| Compound | Space group | Case | Functional | Substitutional energy [eV] |
|---|---|---|---|---|
| Sn6CGe5 | P1 | Si substituting for Ge (site 5 of 5), 1 in 10 | DFT-LDA | 0.2 |